First-principles data

NH2- and NH-covered beta-phase Si3N4(0001) (6.0 and 6.0 per nm², respectively), surface N atom (bonded to 2 H and Si, and to Al of the adsorbate; donating an H bond to N; level with the adsorbate-free surface's top heavy atom; one of 2 alike) beside the adsorbed product of the step N-H* + AlCl3 → N-AlCl2* + HCl, surface concentration Γ = 0.67 nm⁻² / r²SCAN on r²SCAN+rVV10 geometries (remark: the product may have lower forms) / Bader charge of N (ground state): -1.68 e / Bader charge of N (with the core hole, counting its charge): -1.48 e / range of the initial-state N 1s shifts over the like atoms (highest less lowest): 0.19 eV
alpha-Al2O3 [R-3c], Ru on Al's site, net spin 2 μB at charge +1 and 1 μB at charge 0 / DFT-r2SCAN (remark: from an extrapolated curve; such barriers missed their lab check, and real ones can be far lower) / classical capture barrier from the configuration-coordinate curves (hole capture at charge 0): 0.41 eV
polar orthorhombic (Pca21) Hf0.5Zr0.5O2 with Gd on 6.25% of the cation sites and compensating vacancies on 1.56% of the O sites, (111)-oriented film at +3% epitaxial strain, biaxial, one Hf15Zr15Gd2O63 special quasirandom structure, uniform switching through the Pbcm phase, oxygen ions passing through the cation planes / r²SCAN+rVV10 (remark: not checked against measurements) / switching barrier: 165.5 meV per formula unit / energy of the reversed state relative to the start, with the dopants left in place: -4.6 meV per formula unit / spontaneous polarization (half the charge switched along c): 73.9 μC/cm² / spontaneous polarization (normal to the film): 41.5 μC/cm²
single Co atom on Se-deficient freestanding monolayer 1H-MoSe2, one Se atom removed from the top surface, at the saddle point for penetration through the sheet / r²SCAN+rVV10 / deformation energy of the sheet: 4.31 eV
amorphous SiO2 with 4.1×10¹⁴ OH/cm², reaction O-H* + O-Si(nPr)(OMe)2* → (O)2Si(nPr)(OMe)* + MeOH (later ligand exchange; following O-H* + Si(nPr)(OMe)3 → O-Si(nPr)(OMe)2* + MeOH; the grafted Si is bonded to one O of the surface), 1.45 nm² slab cell / ωB97M-V//r²SCAN+rVV10 with a CCSD(T) cluster correction (remark: not checked against measurements; one patch of a glass that a learned potential made) / reaction energy (to the separated products): 0.67 eV / reaction energy (to the adsorbed products, before desorption): 0.34 eV / desorption energy of the gaseous product: 0.34 eV
c-Ge (Fd-3m) containing 1.4×10²¹ Al atoms per cm³ on lattice sites (3.12 at.%), neutral dopants arranged periodically, fixed undoped r2SCAN cell, without spin-orbit interaction, E_c evaluated at L / DFT-r2SCAN (remark: not checked against measurements) / energy of the conduction valley at Γ relative to the band edge (undoped host): -0.062 eV / change on doping in the energy of the conduction valley at Γ relative to the band edge: 0.053 eV / energy of the conduction valley at 0.81 of the way from Γ to X relative to the band edge (undoped host): 0.346 eV / change on doping in the energy of the conduction valley at 0.81 of the way from Γ to X relative to the band edge: -0.053 eV
a-InGaZnO4 cooled at a rate of 270 × 10¹² K/s, O atom (bonded to 2 In and 2 Zn; 3.14 Å from the defect) at an O vacancy holding two H (charge +2; as one H on metal and a hydroxyl; the missing O was bonded to 3 Zn; nearest metals Zn at 1.8 Å, Zn at 2.2 Å, Zn at 2.5 Å, Zn at 3.2 Å and In at 3.7 Å) / LAK on r²SCAN geometries (remark: such values missed their lab check; a learned potential made the glass) / quadrupole coupling C_Q of ¹⁷O: -1.89 MHz
one bromine atom on free-standing single-layer hexagonal BN containing a single nitrogen vacancy, the relaxed defect's two sides differ, and one is called the upper / transition-state theory on HSE06-D3(BJ) on r²SCAN+rVV10 geometries (remark: not checked against measurements; the atom probably desorbs more easily than it passes; assumes that the spin changes freely; rough, by a factor of ten or more; no tunnelling) / log10 of the rate of crossing the barrier through the sheet in s⁻¹ (from where it lands from above, 25 °C): -99.6 / log10 of the rate of crossing the barrier through the sheet in s⁻¹ (from where it lands from above, 400 °C): -37.7
gas-phase reaction Ga(nPr)3 → Ga(nPr)2 + nPr / CCSD(T)//PBE0-D3(BJ) (remark: not checked against measurements) / bond dissociation enthalpy at 298 K: 306.1 kJ/mol
a parallel bilayer of MoSi2N4 sliding from AbBcBbA BcCaCcB to AbBcBbA CaAbAaC stacking, sites lettered from the bottom, anions in capitals / DFT (LDA) (remark: not checked against measurements) / 2D elastic constant C11 of one layer: 560.1 N/m / 2D elastic constant C12 of one layer: 168.8 N/m
Si(111) terminated with one H per outermost Si atom, etch step (*Si)SiCl3 + HCl(g) → *SiH + SiCl4(g) (HCl breaking the last Si-Si back bond), lateral cell area of 1.15 nm² / ωB97M-V//r²SCAN+rVV10 with a CCSD(T) cluster correction (remark: not checked against measurements) / adsorption energy before reaction (negative if bound): -0.20 eV / reaction energy (from the separated reactants to the separated products): -0.39 eV / reaction energy (from the separated reactants to the adsorbed products, before desorption): -0.61 eV / desorption energy of the gaseous product: 0.23 eV
surface reaction SiIN(C(CH3)(NCH(CH3)2))(CH(CH3)2)(ads) → SiN(C(CH3)(NCH(CH3)2))(CH(CH3)2)(ads) + I(ads) on CoSi2(111) (Si termination) / optB88-vdW//rev-vdW-DF2 (remark: the same calculation in rev-vdW-DF2 missed its lab check) / activation barrier from the adsorbed reactant: 0.75 eV
tetragonal Al3Ti [I4/mmm], Mo substituting for Al, energetically preferred site among the inequivalent ones / DFT-r2SCAN / Bader charge of Mo: -1.04 e / magnetic moment of Mo: 0.0 μB / relaxation volume: -0.3 Å³ / shortest Mo-Ti distance: 2.73 Å / shortest Mo-Al distance: 2.85 Å
wurtzite GaN [P63mc], vacancy of Ga, charge -1, spin 1, about Cs symmetry, nucleus: Ga with 4 N at 1.86 to 1.99 Å, 3.32 Å from the atom with the most spin, mean of 2 alike / DD-PBE0 on HSE06 geometries (remark: the isotropic part lacks core polarization) / isotropic ⁶⁹Ga hyperfine coupling a: -6.18 MHz / axial ⁶⁹Ga hyperfine coupling b (A∥ = a + 2b): -0.21 MHz
tetragonal ZrO2:Al,Mo (P42/nmc, 12.5% Al and 6.25% Mo relative to all cations), unstressed, disorder represented by a single Zr26Al4Mo2O64 quasirandom cell / DFT-HSE06 (remark: not checked against measurements; the tetragonal cell is distorted, and is tetragonal only on average) / mean optical permittivity: 4.61
gas-phase dissociation In(Me-amd)⁺ → In + Me-amd⁺ (rearranged), Me-amd: N,N'-dimethylacetamidinato / ωB97M-V//ωB97X-D3(BJ) (remark: not checked against measurements) / dissociation energy at 0 K: 4.39 eV
m-HfO2(-111) surface with mixed hydroxylation, 2.3 bridging and 2.3 terminal OH per nm², reaction O-H* + TaCl5 → O-TaCl4* + HCl (first ligand exchange), 1.31 nm² slab cell / r²SCAN+rVV10 (remark: other bonds change too; the saddle may be that of another motion) / zero-point correction to the activation barrier (from the adsorbed state): -0.11 eV / zero-point correction to the transition-state energy (relative to the separated reactants): -0.08 eV
reaction Ru(EtCp)(dmpd)* → Ru(EtCp)* + dmpd* on Ru(10-11), dmpd: 2,4-dimethylpentadienyl / RPBE//rev-vdW-DF2 (remark: this method puts whole depositions too far uphill) / reaction energy (each species adsorbed separately): -3.06 eV
Σ11 (77-1)/(-5-57)[1-10] asymmetric tilt grain boundary in fcc Rh / r²SCAN + Landauer transport (remark: this method missed its lab check) / specific resistance: 0.372 fΩ m² / mean electron reflection probability (incident from the (77-1) grain): 46.7 % / mean electron reflection probability (incident from the (-5-57) grain): 45.0 % / Landauer conductance per area: 1.232 ×10¹⁵ S/m²
tetragonal MoSi2 [I4/mmm], free-standing [100] nanowire (d = 0.56 nm), wire stoichiometry Mo2Si4, 6 atoms in the 1D unit cell, temperature 300 K, axial current flow / PBEsol on rescaled r²SCAN geometries (remark: not checked against measurements; partly reconstructed from the ideal cut; very sensitive to the Fermi level) / ballistic conductance: 1.25 G₀ / ballistic conductance per cross-sectional area: 0.390 ×10¹⁵ S/m² / ratio to the bulk's ballistic conductance per area: 3.31 / ratio to the bulk's conductivity (at the same constant relaxation time): 2.25
amorphous mixed oxide of indium, gallium and zinc in the atomic proportions 2:1:2, O atom (bonded to 1 In and 3 Zn at 1.98 to 2.13 Å), defect-free, melt-quenched sample 2 / DFT-r2SCAN (remark: such values missed their lab check; a learned potential made the glass; the sign means little, as η is near 1) / quadrupole coupling C_Q of ¹⁷O: -2.94 MHz / field-gradient asymmetry η: 0.97
H_i defect in amorphous In-Ga-Zn oxide, cation ratio In:Ga:Zn = 5:1:3, 168-atom model no. 2 / HSE06 + transition-state theory with r²SCAN prefactors (remark: a learned potential made the glass; the activation energy is too high, to judge by measurements) / activation energy of the defect's diffusivity (charge +1, 100 to 400 °C): 1.63 eV / log10 of the diffusivity's Arrhenius prefactor in cm²/s (charge +1, 100 to 400 °C): -0.2
hexagonal TaN [P-6m2], free-standing [0001] nanowire (d = 1.07 nm), 24 atoms/cell, cell formula Ta12N12 / DFT-r2SCAN (remark: this method missed its lab check on elements' work functions; magnetic here, unlike the bulk, perhaps spuriously) / work function: 4.39 eV
aqueous conversion of [NiCl3(H2O)3] (octahedral, doublet) to [NiCl3(H2O)2] (square pyramidal, quartet), stoichiometry completed with H₂O(l) / LC-ωPBE-D3(BJ)/SMD//B3LYP-D4 with no outer waters (remark: not checked against measurements; spin-contaminated) / standard Gibbs energy change at 25 °C: 14.5 kJ/mol
a-Ga-Zn-O (cation ratio Ga:Zn = 1:1), O atom (bonded to 1 Ga and 2 Zn; 3.99 Å from the defect) at interstitial H (charge -1; as a hydroxyl; nearest metals Ga at 2.5 Å, Ga at 2.5 Å, Zn at 2.5 Å, Zn at 2.6 Å and Zn at 2.8 Å) / DFT-r2SCAN (remark: such values missed their lab check; a learned potential made the glass; metals trap two of the electrons, and in HSE06 such forms are almost never as stable as charge +1) / quadrupole coupling C_Q of ¹⁷O: 4.83 MHz / field-gradient asymmetry η: 0.88
CNH2(ads) → CNH(ads) + H(ads) on Al-terminated γ-TiAl(110) / optB88-vdW//rev-vdW-DF2 (remark: not checked against measurements) / reaction energy (each species adsorbed separately): -0.38 eV
solid Ba(C11H21N2)2 (C11H21N2 has SMILES CC(=CC(C)=NC(C)C)[N-]C(C)C), molecular crystal, space group C2/c, Z = 2 in the primitive cell, hypothetical structure based on the Sr analogue / r²SCAN-D4//rev-vdW-DF2 (remark: the same calculation in rev-vdW-DF2 missed its lab check on differences between like compounds) / static sublimation energy (no vibrations): 132.2 kJ/mol / sublimation enthalpy at 298 K (estimated as the static energy minus 2RT): 127.2 kJ/mol / D4 dispersion part of the static sublimation energy: 94.2 kJ/mol
a 4-atom Ta cluster on bare WC(0001), ending in W, lowest form found, unreacted with the surface / DFT-PBEsol (remark: the same calculation in r2SCAN+rVV10 missed its lab check) / binding energy per atom against isolated adatoms (positive if bound): 0.80 eV / energy to detach one atom as an isolated adatom: 1.15 eV / energy per atom relative to the bulk metal: 0.98 eV / binding energy per atom against free atoms (positive if bound): 7.96 eV / energy to split into adsorbed clusters of 2 and 2 atoms: 1.68 eV
InAl7N8 [Cm], Zn on In's site, an ordered alloy / DFT-r2SCAN / unpaired electrons (charge 0): 1 / unpaired electrons (charge -1): 0.0
a free-standing (011) film of 8 cation layers cut from polar orthorhombic (Pca21) Hf0.5Zr0.5O2, polar axis c, Hf and Zr in alternate planes, with 5 H2O taken up on each face per 37 Å² cell / r²SCAN+rVV10 (remark: not checked against measurements; some molecules are loosely bound and turn easily; sensitive to the arrangement of H; the k-mesh can miss a band edge) / electron affinity (from the bulk band edge, polarization's positive face): 0.54 eV / electron affinity (from the bulk band edge, polarization's negative face): 3.30 eV
free pair of neutral titanium and iron atoms, ΔE = E_pair − ΣE_atom, lowest electronic state identified / scalar-relativistic CCSD(T) (remark: not checked against measurements) / interaction energy (1.2 Å apart): 12.65 eV
a-Ga-Zn-O (cation ratio Ga:Zn = 5:1), Zn atom (bonded to 3 O; to 4 O without the defect; 3.18 Å from the defect) at interstitial H (charge -1; as a hydroxyl; nearest metals Ga at 2.5 Å, Ga at 2.6 Å, Ga at 2.6 Å, Ga at 2.7 Å and Ga at 2.8 Å) / DFT-r2SCAN (remark: such values missed their lab check; a learned potential made the glass; metals trap two of the electrons, and in HSE06 such forms are almost never as stable as charge +1) / quadrupole coupling C_Q of ⁶⁷Zn: 45.2 MHz / field-gradient asymmetry η: 0.63